Q: What does GGA-PBEsol give for Y4AgCd (P4/mmm)?
A: The compression modulus is 54 GPa.